DFT results

Calculations on the gas-phase dissociation MoO2(OEt)⁺ → MoO2⁺ + OEt with ωB97M-V//ωB97X-D3(BJ) (remark: not checked against measurements; a structure keeps a stray imaginary mode) yield a dissociation energy at 0 K of 4.42 eV.
Calculations on the aqueous cleavage of the As-O bond of As(OH)2-OAs(OH)2 (a cluster model of the native oxide of a III-V compound of As) by HF (3 further explicit waters, etchant at 1 mol/L, direct path with no adduct) with ωB97M-V/C-PCM//B3LYP-D4 (remark: this method missed its lab check; the change with temperature is unreliable) yield a log10 of the Eyring rate per bond in s⁻¹ (80 °C, 1 mol/L of etchant) of 0.2.
With DD-RSH-CAM, we obtain for Si on Pb's site in tetragonal PbTiO3 (P4mm) (remark: a lower state may be missing) a transition level above valence band (+2/+1) of 2.89 eV, a transition level below conduction band (+2/+1) of 0.99 eV, a transition level above valence band (+1/0) of 3.21 eV and a transition level below conduction band (+1/0) of 0.67 eV.
With r2SCAN, we obtain for an O atom (bonded to 3 Ga; 3.24 Å from the defect) at an O vacancy (charge +2; the missing O was bonded to 3 Ga; nearest metals Ga at 2.0 Å, Ga at 2.1 Å, Ga at 2.5 Å, In at 3.0 Å and Ga at 3.3 Å) in amorphous In-Ga oxide (In:Ga = 1:5) (remark: not checked against measurements; a learned potential made the glass; without the cell's charged background, about 0.2 eV higher per unit of positive charge; with the core hole its sign may differ) an initial-state O 1s binding-energy shift (relative to its element's mean in the defect-free film) of 0.54 eV and an initial-state O 1s binding-energy shift (relative to the same atom without the defect) of -0.12 eV.
Calculations on the reaction O(surface) + 2 HF(g) → 2 F(surface) + H2O(g) on initially bare (110) surface of rutile TiO<sub>2</sub> after exchanging 3.5 oxygen atoms per square nanometer for 2 fluorine atoms apiece (1.15 nm² cell) with r²SCAN+rVV10 (remark: not checked against measurements; sensitive to the slab's thickness) yield a mean reaction energy (from zero up to this coverage) of -1.76 eV and a mean reaction energy (from 2.6 per nm² up to this coverage) of -1.48 eV.
With LAK ΔSCF on r²SCAN geometries, we obtain for an In atom (neighbours O at 2.05, 2.07, 2.17, 2.24 and 2.26 Å; nearest metal Ga at 3.11 Å; 2.27 Å from the defect) at an O vacancy (charge +2; the missing O was bonded to 3 In; nearest metals In at 2.3 Å, In at 2.5 Å, In at 2.7 Å, In at 3.2 Å and Ga at 3.5 Å) in InGaZnO<sub>4</sub> quenched into the amorphous state at 270 K ps⁻¹ (remark: not checked against measurements; a learned potential made the glass; without the cell's charged background, about 0.2 eV higher per unit of positive charge) a core-level In 3d binding-energy shift (relative to its element's mean in the defect-free film) of 0.04 eV.
With PBE0-D3(BJ)//ωB97X-D3(BJ), we obtain for the gas-phase dissociative electron attachment e⁻ + ZnMe(NEtMe) → Zn(NEtMe)⁻ + CH3 (remark: not checked against measurements) a thermochemical threshold energy at 0 K of 1.86 eV.
With r²SCAN-D4//ωB97X-D3(BJ), we obtain for gas-phase negative ion formation via e⁻ + IrH<sub>2</sub>F<sub>2</sub> → IrH<sub>2</sub>F + F⁻ (remark: not checked against measurements) a thermochemical threshold energy at 0 K of 1.09 eV.